First-principles data

With r2SCAN, we obtain for SrPtZnAl in R3m a mean Bader charge (Sr) of 1.39 e, a mean Bader charge (Pt) of -2.72 e, a mean Bader charge (Zn) of -0.31 e and a mean Bader charge (Al) of 1.63 e.
Calculations on Rb3Zn2NiF9 in P-3m1 with r²SCAN+U yield a mean Bader basin volume (Rb) of 21.3 Å³, a mean Bader basin volume (Zn) of 8.6 Å³, a mean Bader basin volume (Ni) of 8.8 Å³ and a mean Bader basin volume (F) of 12.9 Å³.
Calculations on Sr2AcCoO5 in I4/mcm with r²SCAN+U yield a volume of 14.7 Å³ per atom.
Calculations on La4Rh2Au5 in P2/m with r2SCAN yield a reflectance (450 nm) of 49 %, a reflectance (550 nm) of 48 %, a reflectance (633 nm) of 50 % and a reflectance (650 nm) of 50 %.
Calculations on ZnCoAl4O8 in F-43m with r²SCAN+U yield a mean electron mass of 2.20 electron masses.
Calculations on Mg3Pt4In in I4/mmm with r2SCAN yield an elastic constant (C11) of 224 GPa, an elastic constant (C12) of 107 GPa, an elastic constant (C13) of 113 GPa, an elastic constant (C33) of 198 GPa, an elastic constant (C44) of 84.1 GPa and an elastic constant (C66) of 94.2 GPa.
Calculations on GdSc3(BO3)4 in P-1 with r²SCAN shifted to the HSE06 gap yield a refractive index at 589 nm (at 29° from b) of 1.79, a refractive index at 589 nm (at 7° from a) of 1.85 and a refractive index at 589 nm (at 45° from c) of 1.86.
With r2SCAN, we obtain for Ti2Ag3 in P4/nmm a mean Bader basin volume (Ti) of 12.7 Å³ and a mean Bader basin volume (Ag) of 19.7 Å³.
Calculations on Ti6PdIn in Pm-3 with r2SCAN yield a mean Bader basin volume (Ti) of 13.8 Å³, a mean Bader basin volume (Pd) of 26.5 Å³ and a mean Bader basin volume (In) of 26.5 Å³.
With r2SCAN, we obtain for Co4Au2Si7 in C2/m a mean Bader basin volume (Co) of 12.6 Å³, a mean Bader basin volume (Au) of 20.2 Å³ and a mean Bader basin volume (Si) of 12.2 Å³.
With HSE06, we obtain for Sr2AuRhO6 in C2/m a sizes of the largest moments within atomic spheres (Rh) of 0.89 μB and a sizes of the largest moments within atomic spheres (O) of 0.39 μB.
Calculations on C8H8I2 in P2_1/c with r²SCAN+rVV10 shifted to the HSE06 gap yield a refractive index at long wavelengths of 1.99, an electronic permittivity of 3.94, a refractive index at 589 nm of 2.09, a birefringence at long wavelengths of 0.433, a birefringence at 589 nm of 0.570 and a Abbe number of 12.
Calculations on LaY2AlC in P4/mmm with r2SCAN yield a bulk modulus of 71 GPa.
With GW (G0W0 from r²SCAN), we obtain for zircon-type HoAsO4 (remark: 4f levels left out) a theoretical least direct gap of 7.18 eV, a quasiparticle weight at valence top of 0.79 and a quasiparticle weight at conduction bottom of 0.84.
Calculations on BiMgIO6 in P312 with r2SCAN yield an electron density of states mass of 1.1 m_e, an effective density of conduction states at 300 K of 2.7e+19 per cm³, a distance to the next conduction band of 2.34 eV, a hole mass of 0.71 m_e, a hole density of states mass of 1.1 m_e and an effective density of valence states at 300 K of 2.9e+19 per cm³.
Calculations on Y3Sn7 in Cmmm with r2SCAN yield an interband ε2 (3 eV) of 16 and an interband ε2 (5 eV) of 7.4.
Calculations on SrGaSnH in P3m1 with r2SCAN yield a hole mass (in the ab plane) of 0.13 m_e and a hole mass (along c) of 0.78 m_e.
With r2SCAN, we obtain for Y3CrC3 in Cmcm a Curie temperature of 64 K, a mean field temperature of 83 K, a Curie Weiss temperature of 82 K and a magnon bandwidth of 253 meV.
With r2SCAN, we obtain for Nb8In in I4/mmm an electrons per atom (filled shells, Nb 4d) of 4.2, a band centre from the Fermi level (filled shells, Nb 4d) of -1.77 eV, an electrons per atom (filled shells, In 5s) of 1.0, a band centre from the Fermi level (filled shells, In 5s) of -6.43 eV, an electrons per atom (filled shells, In 5p) of 2.3 and a band centre from the Fermi level (filled shells, In 5p) of -2.70 eV.
Calculations on La6As5Se in C2/m with r²SCAN+rVV10 yield a reflectance (450 nm) of 30 %, a reflectance (550 nm) of 31 %, a reflectance (633 nm) of 33 % and a reflectance (650 nm) of 33 %.
With r²SCAN+rVV10, we obtain for Y3AlSe2 in Immm an elastic constant (C44) of 33.6 GPa, an elastic constant (C55) of 80.7 GPa and an elastic constant (C66) of 29.1 GPa.
Calculations on Ta3Ru2Pt in Pmma with r2SCAN yield a unscreened plasma energy of free electrons of 4.41 eV, a least unscreened plasma energy over polarisations of 3.70 eV, a lowest plasmon of 14.83 eV, a sunlight absorbed by an opaque piece of 41 %, a daylight through a 10 nm film of 17 % and a width of hyperbolic range of 0.00 eV.
With r²SCAN+rVV10, we obtain for C16H20O3S in Cc a mean Bader charge (C) of 0.01 e, a mean Bader charge (H) of 0.06 e, a mean Bader charge (O) of -1.33 e and a mean Bader charge (S) of 2.57 e.
Calculations on In6IBr5 in C2/m with r²SCAN+rVV10 yield an energy of formation of -0.64 eV per atom.